Simulation summary

1. amorphous oxide of In and Zn in the atomic ratio 5:1, H atom (of a hydroxyl; nearest O at 0.995 and 1.74 Å; its O has In at 2.20 Å (which has 6 O), In at 2.23 Å (6 O), In at 2.29 Å (6 O)) at interstitial H (charge +1; as a hydroxyl; nearest metals In at 2.6 Å, In at 2.7 Å, In at 2.7 Å, In at 2.8 Å and In at 3.0 Å): HSE06 on r²SCAN geometries (remark: such values missed their lab check, which had only other elements; a learned potential made the glass) ²H QCC (C_Q) 0.206 MHz, electric-field-gradient (EFG) asymmetry η 0.04
2. Si$_{27}$C$_{18}$O$_{45}$H$_{54}$ model of porous organosilicate glass (SiCOH) with two methyls for every three silicon atoms, reaction Si-CH3 + H2O → Si-OH + CH4 of one molecule with one Si-CH3 bond, at one 1.84 Å bond picked as typical, with the attacked Si bonded to 3 O and 1 C, and the leaving C to 3 H and 1 Si at angles of 111°, 111° and 111° to the bond, at the transition state: r²SCAN+rVV10 (remark: the glass is a bond-switching model) net Bader charge of the silicon atom under attack 3.20 e, q$_{Bader}$(leaving C) -0.67 e, AIM charge on the oxygen atom from the reactant molecule -1.36 e, Bader charge of the transferred hydrogen 0.47 e
3. surface-hydroxylated m-HfO$_2$($\bar{1}$11) (2.3 OH_t and 2.3 OH_br per nm²), O atom (in C8H8O2Ru; bonded to C, and to Hf of the surface) of the adsorbed product of the step Ru(chd)(CO)3 → Ru(chd)(CO)2* + CO (chd = 1,3-cyclohexadiene), coverage 0.76 per nm²: PBEsol ΔSCF on r²SCAN+rVV10 geometries (remark: its lab check passed, but had no case like this; the product may have lower forms) binding energy E$_b$ of the oxygen 1s level with respect to the vacuum level of the surface without adsorbates (calibrated to one measured line) 538.00 eV, O 1s CLS relative to the substrate component 2.65 eV
4. hydroxylated ($\bar{1}$11) surface of monoclinic ZrO$_2$, with 4.5 bridging OH groups per nm², tricarbonyl(trimethylenemethane)ruthenium adsorbed on a full inhibitor layer of aniline (bound by aniline + OH* → C6H6N* + H2O; 2.3 per nm²), 1.33 nm² cell: transition-state theory on optB88-vdW//r²SCAN+rVV10 (remark: not checked against measurements; with estimated vibrations) molecular desorption activation energy from the local Arrhenius slope at 250 °C 0.97 eV, log10 of the rate constant for non-dissociative desorption in s⁻¹ at 150 °C 5.9, log10 of the rate constant for non-dissociative desorption in s⁻¹ at 250 °C 8.1, log10 of the rate constant for non-dissociative desorption in s⁻¹ at 350 °C 9.6
5. Mg (P6$_3$/mmc), shear displacement of 1/3[2$\bar{1}$$\bar{1}$0] across the (0001) slip plane: LDA on r²SCAN geometries (remark: not checked against measurements) unstable stacking fault energy γ$_{usf}$ with in-plane relaxation also allowed 97.8 mJ/m²
6. one Ga atom on free-standing pristine monolayer 1T-HfSe2, where it lands, in a periodic sheet of 48 atoms: r²SCAN+rVV10 (remark: the spin state depends on the k-mesh) highest occupied eigenvalue aligned to the electrostatic vacuum potential on the atom's side -4.76 eV, energy of the lowest unoccupied state referenced to the atom-side vacuum level -4.68 eV
7. the aqueous cleavage of the Si-Cl bond of Si(SiH3)3-Cl (a cluster model of silicon after a halogen's etch) by water, 3 further explicit waters, in pure water, associative path: ωB97M-V/C-PCM//B3LYP-D4 (remark: this method missed its lab check; the change with temperature is unreliable) decadic logarithm of the Eyring–Polanyi rate per bond in s⁻¹ at 80 °C in neat water 7.3, decadic logarithm of the Eyring–Polanyi rate per bond in s⁻¹ at 160 °C in neat water 6.9
8. gaseous RhBr2, name: rhodium dibromide: ωB97M-V//ωB97X-D3(BJ) Rh 4d AO contribution to the excess-electron MO (optimized anion) 62 %, Rh 5s AO contribution to the excess-electron MO (optimized anion) 25 %, Br 4p AO contribution to the excess-electron MO (optimized anion) 12 %, r$_{rms}$ (added-electron orbital, anion at its optimized geometry) 1.5 Å
9. Pt2Al3 (P-3m1), Pt vacancy: RPBE (remark: the same calculation in r2SCAN missed its lab check on diffusion in compounds) E$_m$ in the basal plane 2.34 eV, sum of defect formation energy and basal-plane migration barrier, stoichiometric crystal at 300 °C 3.74 eV
10. the gas-phase dissociation InCl2(OMe)⁻ → InCl2 + OCH3⁻: ωB97M-V//ωB97X-D3(BJ) (remark: not checked against measurements) 0 K dissociation energy 3.49 eV
11. a-InGaZnO (In:Ga:Zn = 3:1:1) with one O atom replaced by F, at an O site originally bonded to Zn at 2.07 Å, In at 2.12 Å, In at 2.16 Å, In at 2.22 Å, Fermi level at the conduction band minimum, against ½F2 and ½O2: r2SCAN meta-GGA (remark: a learned potential made the glass; not checked against measurements; one site in one model) formation energy of the defect in the +1 charge state -1.14 eV
12. amorphous oxide of Ga and Zn in the atomic ratio 5:1, O atom (bonded to 2 Ga and 1 Zn; 3.32 Å from the defect) (the lower in coupling of 2 such) at an O vacancy holding one H (charge -1; as H on metal; the missing O was bonded to 3 Ga; nearest metals Ga at 1.3 Å, Ga at 2.0 Å, Ga at 2.4 Å, Ga at 3.0 Å and Ga at 3.5 Å): LAK on r²SCAN geometries (remark: such values missed their lab check; a learned potential made the glass; metals trap two of the electrons, and in HSE06 such forms are almost never as stable as charge +1) ¹⁷O quadrupolar coupling constant C_Q 4.21 MHz
13. SiO$_2$ on Si$_{0.75}$Ge$_{0.25}$(001) coherently strained to Si, Si dangling bond (backed by two Si and one Ge, a centre of the Pb family) near the interface, 0.9 Å into the Si0.75Ge0.25 from interface 1, total charge 0, reaction: Si• + H2 → Si-H + H: LC-ωPBE + transition-state theory with a kT/h prefactor (remark: one path at one site in one model; the released atom ends up bonded, not free; the same calculation in HSE06 missed its lab check) base-10 logarithm of the zero-point-corrected forward rate in s⁻¹ at 125 °C 2.2, base-10 logarithm of the zero-point-corrected forward rate in s⁻¹ at 400 °C 6.8
14. wurtzite Al$_{0.75}$Sc$_{0.25}$N with 8.33% Mg and 8.33% Ti on the cation sublattice, stress-free, one quasi-random Al28Sc12Ti4Mg4N48 cell, single domain: DFT (PBEsol) (remark: the same calculation in r2SCAN+rVV10 missed its lab check) piezoelectric charge constant d33 34.9 pm/V, piezoelectric charge constant d31 -12.2 pm/V, piezoelectric charge constant d15 -2.4 pm/V, d$_{33}$,f of a substrate-clamped film along the c axis 16.30 pm/V
15. loss of one H atom from adsorbed C$_2$H$_2$ to the surface, forming CHC* and H*, on Si-terminated CoSi$_2$(111): rev-vdW-DF2 (remark: this method missed its lab check) E$_a$ from the adsorbed reactant 1.73 eV, E$_{TS}$ − E(gas-phase reactant) -0.76 eV
16. TiN(001)/monoclinic HfO$_2$(010)/TiN(001) capacitor, O atom (bonded to 2 Hf at 1.97 to 2.01 Å with an angle of 140°; 4.3 Å into the monoclinic HfO2(010) from the electrode's outer plane) in a stack: r2SCAN meta-GGA (remark: one small model of the interface; the stack has a lower, rebuilt form) ground-state Bader charge of O -1.33 e, screening charge (electrons gained) on the core-hole atom in bands within roughly 1 eV of E$_F$ 0.00
17. bare TiN(100), 1-hexene adsorbed, 1.16 nm² cell: RPBE//r²SCAN+rVV10 (remark: not checked against measurements; crowded by its periodic images) energy of molecular adsorption, with negative values meaning bound 0.53 eV
18. CH$_3$CH$_2$OH* dissociation to CH$_3$CHOH* + H* on CO/Rh(111) with 9.9 CO species/nm², 1.01 nm² cell: harmonic transition-state theory on optB88-vdW//rev-vdW-DF2 (remark: the same calculation in rev-vdW-DF2 missed its lab check on clean surfaces' barriers; the barrier may be too high, as the path starts above the reactants' lowest state; the barrier may be too low, as DFT didn't follow the whole path; any barrier to entering the layer is left out) log10 of the reactive sticking probability at 300 °C, assuming no blocking by the layer -2.3
19. gas-phase reaction Ru(EtCp)(dmpd) → Ru(dmpd) + EtCp, dmpd: 2,4-dimethylpentadienyl: PBE0-D3(BJ) shortest Ru-C bond to the ligand that leaves, measured in the reactant before dissociation 2.184 Å, longest Ru-C bond length to the leaving ligand in the reactant 2.214 Å, Σ(Wiberg-Mayer bond orders) to the leaving ligand 1.52, Bader charge of the leaving ligand in the reactant -0.28 e, non-ZPE-corrected dissociation energy to fragments in their unrelaxed geometries 569 kJ/mol
20. an isolated pair of neutral Ne and Co atoms, lowest electronic state found, classical scattering by the repulsive part of the potential, by centre-of-mass energy: scalar-relativistic CCSD(T) (remark: not checked against measurements; less sure, as one determinant describes the pair poorly) σ$_{MT}$(E = 100 eV) 2.53 Å², σ$_{MT}$(E = 300 eV) 1.41 Å², σ$_{MT}$(E = 1000 eV) 0.668 Å², σ$_{MT}$(E = 3000 eV) 0.308 Å²
21. In$_2$O$_3$ in the amorphous phase, O atom (neighbours In at 2.10 Å (which has 6 O), In at 2.11 Å (6 O), In at 2.13 Å (6 O)), defect-free, quenched sample 1, 1 eV broadening, energy scale calibrated to ZnO's measured peak: r²SCAN with half a core hole (remark: such values missed their lab check; a learned potential made the glass) photon energy at which the O K-edge absorption cross section first reaches 0.25 Mb 531.16 eV, centre of gravity of the oxygen K-edge X-ray absorption spectrum over 528–548 eV 538.39 eV, position of the 1st of 4 absorption peaks at the O K edge 532.9 eV, O K-edge NEXAFS peak energy (2nd peak out of 4) 534.1 eV, O K-edge XANES peak position (peak 3 of 4) 536.7 eV, E$_{peak}$ (O K-edge XAS, peak 4 of 4) 540.4 eV
22. gas-phase dissociation TiCp(OMe)3 → TiCp(OMe)2 + OCH3: r²SCAN-D4//ωB97X-D3(BJ) (remark: not checked against measurements) bond cleavage energy at 0 K 3.63 eV
23. gaseous AsOF, name: fluorooxoarsenic: ωB97X-D3(BJ) ZPVE 0.129 eV
24. cubic Y$_2$O$_3$, point defect Sn$_{Y}$, on the 8a site with 6 O neighbours at a mean 2.28 Å: r2SCAN meta-GGA unpaired-electron count n$_{unp}$ at a net charge of +1 0.0, unpaired-electron count n$_{unp}$ at a net charge of -1 0.0, unpaired-electron count n$_{unp}$ at a net charge of -2 1, unpaired-electron count n$_{unp}$ at a net charge of -3 0.0, local magnetic moment on the Sn atom in charge state -2, within its PAW sphere 0.23 μB
25. amorphous InGaZnO$_4$ quenched at 270 K/ps, Zn atom (bonded to 4 O; 2.63 Å from the defect) at an O vacancy holding one H (charge +1; as H on metal; the missing O was bonded to 1 In, 1 Ga and 2 Zn; nearest metals Ga at 1.9 Å, Zn at 2.0 Å, In at 2.1 Å, Zn at 2.6 Å and Ga at 3.5 Å): r2SCAN meta-GGA (remark: such values missed their lab check; a learned potential made the glass) nuclear quadrupole coupling constant C_Q of ⁶⁷Zn 29.1 MHz, electric-field-gradient (EFG) asymmetry η 0.61
26. polar orthorhombic (Pca21) HfO2 with Al on 12.5% of the cation sites, Si on 6.25% of the cation sites and compensating vacancies on 3.12% of the O sites, stress-free, one quasi-random Hf26Al4Si2O62 cell, single domain, axis 1 the long one and 3 along the polarization as counted from fluorite: r²SCAN+rVV10 (remark: not checked against measurements) e33 -1.68 C/m2, e31 -0.99 C/m2, e32 -1.50 C/m2, e15 -0.22 C/m2, e24 1.03 C/m2
27. loss of one Cl atom from adsorbed HfHCl to the Hf/N-terminated HfN(100) surface, leaving HfH* and Cl*: harmonic transition-state theory on RPBE//rev-vdW-DF2 (remark: the program warned about an electronic state) log10(k$_f$/s⁻¹) at 200 °C 1.0, log10(k$_f$/s⁻¹) at 300 °C 3.1, log10(k$_f$/s⁻¹) at 400 °C 4.5, log10 of the reverse rate constant in s⁻¹ at 300 °C, per site at unit coverages 9.2
28. Ca-alloyed SrTiO$_3$ perovskite with 4 Ca on the Sr sublattice per 8 formula units, one quasi-random cell, (001) film at -3% biaxial strain, space group P42mc, pseudocubic axes a ≤ b, single domain at 0 K and fixed strain: DFT (PBEsol) (remark: the same calculation in r2SCAN+rVV10 missed its lab check; the perovskite cell's tilts and polarity may come from its cation order; for one orientation of the dopants; the cell is polar, so this may be a frozen ferroelectric's response; r2SCAN+rVV10 missed a lab check of how strain shifts anatase's soft mode; omits the quantum motion that keeps real SrTiO3 non-polar) P$_{ind}$ normal to the film (E = 1 MV/cm, softer sense) 2.36 μC/cm2, stored energy density U (E = 1 MV/cm, out of plane, softer polarity) 1.20 J/cm³
29. β-Si$_3$N$_4$, point defect Ba$_{Si}$: r²SCAN with HSE06 band edges + a polaron self-interaction correction (remark: such peaks were too low in GaN) PL peak position for radiative electron capture by the -1 charge state 2.31 eV
30. Ta$_3$N$_5$ (Cmcm), point defect H$_{N}$, on the 8f site with 3 Ta neighbours at a mean 2.01 Å: HSE06 hybrid DFT shortest H–Ta bond length, q = +2 2.10 Å, off-centre displacement of the H atom at charge +2 0.10 Å
31. gaseous CCl3O, name: trichloromethoxy radical: PBE0-D3(BJ)//ωB97X-D3(BJ) (remark: not checked against measurements) vertical ionization potential 11.18 eV, AIE (cation is a loosely bound fragment complex) 8.47 eV, vertical electron affinity (VEA) 3.61 eV, vertical detachment energy of the anion 5.41 eV
32. quartz (SiO$_2$) (P3$_2$21), As$_{Si}$-C$_{Si}$ complex, charge 0, spin 1/2, about C1 symmetry, nucleus: O with 1 Si at 1.62 Å and 1 As at 1.73 Å, 1.73 Å from the atom with the most spin, the lower in isotropic coupling's size of 2 such: HSE06 hybrid DFT (remark: this charge is never the stable one) isotropic hyperfine parameter a for ¹⁷O -19.4 MHz, A$_{dip}$(¹⁷O) (A∥ = A$_{iso}$ + 2A_dip) -6.97 MHz, ¹⁷O nuclear quadrupole coupling e²Qq/h -8.24 MHz, EFG asymmetry (V$_{xx}$ − V$_{yy}$)/V$_{zz}$ 0.32, ∫(ρ↑ − ρ↓) dV over the atom's Voronoi cell 0.036 electrons, atomic s spin population ρ$_s$ (PAW sphere) 0.002 electrons